DFT results

At the r2SCAN+rVV10 shifted to the HSE06 gap level, Cl<sub>4</sub>Gd<sub>4</sub>Os (C2/c, no. 15) shows a calculated onset energy in excess of the band gap E<sub>g</sub> of 0.05 eV, a photon energy hν at the 10 per micron onset of direct absorption of 1.71 eV, a 589 nm absorption coefficient due to k-conserving transitions of 24 per μm and a theoretical maximum power conversion efficiency of a 0.5 μm thick solar cell from direct absorption of 30.8 %.
At the r2SCAN shifted to the HSE06 gap level, Na3TcO4 (P2/c) shows a calculated onset energy in excess of the band gap E<sub>g</sub> of 0.19 eV, a photon energy hν at the 10 per micron onset of direct absorption of 1.75 eV, a 589 nm absorption coefficient due to k-conserving transitions of 17 per μm and a theoretical maximum power conversion efficiency of a 0.5 μm thick solar cell from direct absorption of 22.6 %.
At the r2SCAN+rVV10 shifted to the HSE06 gap level, Ba<sub>2</sub>Sb<sub>2</sub>Se<sub>5</sub> (P2<sub>1</sub>, no. 4) shows a calculated onset energy in excess of the band gap E<sub>g</sub> of 0.15 eV, a photon energy hν at the 10 per micron onset of direct absorption of 1.82 eV, a 589 nm absorption coefficient due to k-conserving transitions of 18 per μm and a theoretical maximum power conversion efficiency of a 0.5 μm thick solar cell from direct absorption of 25.9 %.
At the r2SCAN shifted to the HSE06 gap level, Ni<sub>2</sub>NpS<sub>4</sub>Tl<sub>2</sub> (C2/m, no. 12) shows a calculated onset energy in excess of the band gap E<sub>g</sub> of 0.20 eV, a photon energy hν at the 10 per micron onset of direct absorption of 1.90 eV, a 589 nm absorption coefficient due to k-conserving transitions of 26 per μm and a theoretical maximum power conversion efficiency of a 0.5 μm thick solar cell from direct absorption of 23.8 %.
According to r2SCAN+rVV10 shifted to the HSE06 gap, K<sub>2</sub>LaTe<sub>4</sub>Y (P2/m, no. 10) has a calculated onset energy in excess of the band gap E<sub>g</sub> of 0.64 eV, a photon energy hν at the 10 per micron onset of direct absorption of 2.88 eV, a 589 nm absorption coefficient due to k-conserving transitions of 0.00 per μm and a theoretical maximum power conversion efficiency of a 0.5 μm thick solar cell from direct absorption of 7.0 %.
At the r2SCAN+U shifted to the HSE06 gap level, FeO (C2/c) shows a calculated onset energy in excess of the band gap E<sub>g</sub> of 1.16 eV, a photon energy hν at the 10 per micron onset of direct absorption of 3.93 eV, a 589 nm absorption coefficient due to k-conserving transitions of 0.00 per μm and a theoretical maximum power conversion efficiency of a 0.5 μm thick solar cell from direct absorption of 1.9 %.
At the r2SCAN+rVV10 shifted to the HSE06 gap level, Ag2MnSnTe4 (Pmn21) shows a calculated onset energy in excess of the band gap E<sub>g</sub> of 0.11 eV, a photon energy hν at the 10 per micron onset of direct absorption of 1.52 eV, a 589 nm absorption coefficient due to k-conserving transitions of 12 per μm and a theoretical maximum power conversion efficiency of a 0.5 μm thick solar cell from direct absorption of 28.8 %.
According to r2SCAN+rVV10 shifted to the HSE06 gap, Na2TlRuCl8 (P2/m) has a calculated onset energy in excess of the band gap E<sub>g</sub> of 0.27 eV, a photon energy hν at the 10 per micron onset of direct absorption of 2.76 eV, a 589 nm absorption coefficient due to k-conserving transitions of 0.053 per μm and a theoretical maximum power conversion efficiency of a 0.5 μm thick solar cell from direct absorption of 12.8 %.
At the r2SCAN+rVV10 shifted to the HSE06 gap level, Cs<sub>2</sub>ScSe<sub>4</sub>Y (P-3m1, no. 164) shows a calculated onset energy in excess of the band gap E<sub>g</sub> of 0.78 eV, a photon energy hν at the 10 per micron onset of direct absorption of 3.35 eV, a 589 nm absorption coefficient due to k-conserving transitions of 0.00 per μm and a theoretical maximum power conversion efficiency of a 0.5 μm thick solar cell from direct absorption of 1.9 %.
According to r2SCAN shifted to the HSE06 gap with spin–orbit coupling, Bi<sub>2</sub>K<sub>3</sub>LaS<sub>6</sub> (C2/m, no. 12) has a calculated onset energy in excess of the band gap E<sub>g</sub> of 0.18 eV, a photon energy hν at the 10 per micron onset of direct absorption of 2.69 eV, a 589 nm absorption coefficient due to k-conserving transitions of 0.00 per μm and a theoretical maximum power conversion efficiency of a 0.5 μm thick solar cell from direct absorption of 11.3 %.
According to r2SCAN shifted to the HSE06 gap, HfN<sub>2</sub>Sr (P4/nmm, no. 129) has a calculated onset energy in excess of the band gap E<sub>g</sub> of 0.00 eV, a photon energy hν at the 10 per micron onset of direct absorption of 3.65 eV, a 589 nm absorption coefficient due to k-conserving transitions of 0.00 per μm and a theoretical maximum power conversion efficiency of a 0.5 μm thick solar cell from direct absorption of 10.4 %.
According to r2SCAN+U shifted to the HSE06 gap, As<sub>6</sub>Fe<sub>7</sub>O<sub>24</sub> (P-1, no. 2) has a calculated onset energy in excess of the band gap E<sub>g</sub> of 0.99 eV, a photon energy hν at the 10 per micron onset of direct absorption of 3.59 eV, a 589 nm absorption coefficient due to k-conserving transitions of 0.00 per μm and a theoretical maximum power conversion efficiency of a 0.5 μm thick solar cell from direct absorption of 10.9 %.
At the r2SCAN+rVV10 shifted to the HSE06 gap level, C<sub>28</sub>H<sub>26</sub>N<sub>4</sub>O<sub>4</sub> (P-1, no. 2) shows a calculated onset energy in excess of the band gap E<sub>g</sub> of 0.01 eV, a photon energy hν at the 10 per micron onset of direct absorption of 3.32 eV, a 589 nm absorption coefficient due to k-conserving transitions of 0.00 per μm and a theoretical maximum power conversion efficiency of a 0.5 μm thick solar cell from direct absorption of 2.2 %.
According to r2SCAN+rVV10 shifted to the HSE06 gap, BrI<sub>2</sub>LaNPu (C2/m, no. 12) has a calculated onset energy in excess of the band gap E<sub>g</sub> of 0.01 eV, a photon energy hν at the 10 per micron onset of direct absorption of 2.06 eV, a 589 nm absorption coefficient due to k-conserving transitions of 12 per μm and a theoretical maximum power conversion efficiency of a 0.5 μm thick solar cell from direct absorption of 21.7 %.
At the r2SCAN shifted to the HSE06 gap level, O<sub>2</sub>Sc<sub>2</sub>Te (I4/mmm, no. 139) shows a calculated onset energy in excess of the band gap E<sub>g</sub> of 1.97 eV, a photon energy hν at the 10 per micron onset of direct absorption of 2.65 eV, a 589 nm absorption coefficient due to k-conserving transitions of 0.00 per μm and a theoretical maximum power conversion efficiency of a 0.5 μm thick solar cell from direct absorption of 1.3 %.
According to r2SCAN shifted to the HSE06 gap, AsCuSe<sub>3</sub>Sn (P2<sub>1</sub>/m, no. 11) has a calculated onset energy in excess of the band gap E<sub>g</sub> of 0.07 eV, a photon energy hν at the 10 per micron onset of direct absorption of 1.38 eV, a 589 nm absorption coefficient due to k-conserving transitions of 69 per μm and a theoretical maximum power conversion efficiency of a 0.5 μm thick solar cell from direct absorption of 23.4 %.
According to r2SCAN+U+rVV10 shifted to the HSE06 gap, Cs2CuFeBr6 (I4/mmm) has a calculated onset energy in excess of the band gap E<sub>g</sub> of 0.29 eV, a photon energy hν at the 10 per micron onset of direct absorption of 1.64 eV, a 589 nm absorption coefficient due to k-conserving transitions of 40 per μm and a theoretical maximum power conversion efficiency of a 0.5 μm thick solar cell from direct absorption of 23.8 %.
At the r2SCAN+U+rVV10 shifted to the HSE06 gap level, Br<sub>6</sub>HW (P-1, no. 2) shows a calculated onset energy in excess of the band gap E<sub>g</sub> of 0.22 eV, a photon energy hν at the 10 per micron onset of direct absorption of 1.69 eV, a 589 nm absorption coefficient due to k-conserving transitions of 20 per μm and a theoretical maximum power conversion efficiency of a 0.5 μm thick solar cell from direct absorption of 25.7 %.
According to r2SCAN shifted to the HSE06 gap, LaCuZnP2 (P3m1) has a calculated onset energy in excess of the band gap E<sub>g</sub> of 0.88 eV, a photon energy hν at the 10 per micron onset of direct absorption of 1.62 eV, a 589 nm absorption coefficient due to k-conserving transitions of 41 per μm and a theoretical maximum power conversion efficiency of a 0.5 μm thick solar cell from direct absorption of 6.7 %.
According to r2SCAN shifted to the HSE06 gap, CaGeO<sub>6</sub>Pt (P-31c, no. 163) has a calculated onset energy in excess of the band gap E<sub>g</sub> of 0.20 eV, a photon energy hν at the 10 per micron onset of direct absorption of 0.79 eV, a 589 nm absorption coefficient due to k-conserving transitions of 13 per μm and a theoretical maximum power conversion efficiency of a 0.5 μm thick solar cell from direct absorption of 15.7 %.
At the r2SCAN+rVV10 shifted to the HSE06 gap level, Ag<sub>2</sub>CdSSiTe<sub>3</sub> (Cm, no. 8) shows a calculated onset energy in excess of the band gap E<sub>g</sub> of 0.26 eV, a photon energy hν at the 10 per micron onset of direct absorption of 2.47 eV, a 589 nm absorption coefficient due to k-conserving transitions of 6.4 per μm and a theoretical maximum power conversion efficiency of a 0.5 μm thick solar cell from direct absorption of 26.1 %.
At the r2SCAN+rVV10 shifted to the HSE06 gap level, Ac<sub>2</sub>NaTe<sub>4</sub>Tl (P2/m, no. 10) shows a calculated onset energy in excess of the band gap E<sub>g</sub> of 0.81 eV, a photon energy hν at the 10 per micron onset of direct absorption of 3.08 eV, a 589 nm absorption coefficient due to k-conserving transitions of 0.00 per μm and a theoretical maximum power conversion efficiency of a 0.5 μm thick solar cell from direct absorption of 8.1 %.
At the r2SCAN+rVV10 shifted to the HSE06 gap level, RbS<sub>4</sub>Sm (P4/nbm, no. 125) (remark: 4f levels left out) shows a calculated onset energy in excess of the band gap E<sub>g</sub> of 1.16 eV, a photon energy hν at the 10 per micron onset of direct absorption of 3.70 eV, a 589 nm absorption coefficient due to k-conserving transitions of 0.00 per μm and a theoretical maximum power conversion efficiency of a 0.5 μm thick solar cell from direct absorption of 2.7 %.
At the r2SCAN shifted to the HSE06 gap level, LaN<sub>3</sub>Ta (Cm, no. 8) shows a calculated onset energy in excess of the band gap E<sub>g</sub> of 0.09 eV, a photon energy hν at the 10 per micron onset of direct absorption of 2.74 eV, a 589 nm absorption coefficient due to k-conserving transitions of 0.00 per μm and a theoretical maximum power conversion efficiency of a 0.5 μm thick solar cell from direct absorption of 13.2 %.